Formula; System; Functional; Remark; Result
Si36N22C28H54 model of a-SiCN:H at 39 at% H; reaction Si-H + H2S → Si-SH + H2 of one molecule with one Si-H bond, at one 1.49 Å bond picked as typical, with the attacked Si bonded to H at 1.49, N at 1.74, N at 1.75 and C at 1.88 Å, and the leaving H to 1 Si; PBE0-D3(BJ) on r²SCAN+rVV10 geometries; the glass is a bond-switching model; "theoretical HOMO–LUMO gap at Γ of the initial molecule-free cell 5.67 eV; theoretical E_g (supercell, Γ, pre-reaction complex) 5.67 eV; theoretical Γ-point band gap of the cell at the transition state 4.76 eV; theoretical HOMO–LUMO gap of the product cell at Γ 5.54 eV"
HfO2 in the amorphous state; reaction Hf-O + H2 → Hf-H + H-O of one molecule with one Hf-O bond, at a typical 2.2 Å bond making Hf–O–Hf angles of 103° and 144°, target Hf bonded to 8 O, leaving O to 3 Hf; r²SCAN+rVV10; "a learned potential made the glass; the attacked bond doesn't fully break; a higher saddle may lie on the way"; theoretical Γ-point band gap of the cell at the transition state 4.10 eV
amorphous SiBCN containing 8 atomic percent hydrogen (modeled as Si28B24N54C8H10); reaction B-N + H2O → B-OH + H-N of one molecule with one B-N bond, at a typical 1.43 Å bond making B–N–B angles of 111° and 123°, target B bonded to 3 N, leaving N to 3 B; PBE0-D3(BJ) on r²SCAN+rVV10 geometries; "the glass is a bond-switching model; this glass's gap and easiest reactions may be those of defects; the attacked bond doesn't fully break"; "theoretical Γ-point band gap of the cell at the transition state 4.09 eV; theoretical HOMO–LUMO gap of the product cell at Γ 4.12 eV"
amorphous GeS2; reaction S-S + HF → S-F + H-S of one molecule with one S-S bond, at one 2.05 Å bond picked for a low transition state and as typical, with the attacked S bonded to 1 S and 1 Ge, and the leaving S to 1 S and 1 Ge at an angle of 100° to the bond; PBE0-D3(BJ) on r²SCAN+rVV10 geometries; a learned potential made the glass; "theoretical HOMO–LUMO gap at Γ of the initial molecule-free cell 3.29 eV; theoretical E_g (supercell, Γ, pre-reaction complex) 3.30 eV; theoretical HOMO–LUMO gap of the product cell at Γ 3.38 eV"
hydrogenated amorphous silicon nitride (a-SiN:H, 20 at.% H, Si44N62H26 supercell); reaction Si-H + NH3 → Si-NH2 + H2 of one molecule with one Si-H bond, for one representative 1.48 Å bond, attacked Si with Si–H 1.48 Å and Si–N 1.71, 1.75 and 1.75 Å, leaving H bonded to 1 Si; PBE0-D3(BJ) on r²SCAN+rVV10 geometries; the glass is a bond-switching model; "theoretical HOMO–LUMO gap at Γ of the initial molecule-free cell 5.73 eV; theoretical E_g (supercell, Γ, pre-reaction complex) 5.84 eV; theoretical HOMO–LUMO gap of the product cell at Γ 5.71 eV"
Ta3N5 in the amorphous state; reaction Ta-N + HF → Ta-F + H-N of one molecule with one Ta-N bond, at a typical 2.07 Å bond making Ta–N–Ta angles of 103° and 121°, target Ta bonded to 5 N, leaving N to 3 Ta; PBE0-D3(BJ) on r²SCAN+rVV10 geometries; "a learned potential made the glass; the molecule splits at another bond first; the attacked bond doesn't fully break"; theoretical HOMO–LUMO gap of the product cell at Γ 3.10 eV
organosilicate glass (SiCOH) with one methyl group to three Si (modelled as Si30C10O55H30); reaction Si-O + HF → Si-F + H-O of one molecule with one Si-O bond, at one 1.6 Å bond picked as typical, with the attacked Si bonded to 4 O, and the leaving O to 2 Si at an angle of 164° to the bond; PBE0-D3(BJ) on r²SCAN+rVV10 geometries; the glass is a bond-switching model; "theoretical HOMO–LUMO gap at Γ of the initial molecule-free cell 8.00 eV; theoretical E_g (supercell, Γ, pre-reaction complex) 8.08 eV; theoretical HOMO–LUMO gap of the product cell at Γ 7.81 eV"
LaAlO3 in the amorphous state; reaction La-O + HF → La-F + H-O of one molecule with one La-O bond, for one 2.79 Å bond chosen for a low-energy transition state, attacked La bonded to 6 O, leaving O bonded to 4 La at 87°, 127° and 130° to that bond; r²SCAN+rVV10; "a learned potential made the glass; the molecule falls apart with no barrier; the attacked bond doesn't fully break"; theoretical HOMO–LUMO gap of the product cell at Γ 4.25 eV